compound	space group	case	theory	volume [Å³/atom]
Ag11CuSn4 intermetallic	Fmm2	-3% biaxial strain parallel to (010)	PET-OMAD-S (machine-learned potential)	17.5